First-principles data

zinc at the (10-13)[1-210] symmetric tilt grain boundary in hcp ruthenium, one impurity atom per 0.67 nm²
functional: r²SCAN
remark: not checked against measurements; the host has moments that may be an artifact
E_seg^FS (substitutional site in bulk Ru → as-cleaved surface site, negative = bound): -1.61 eV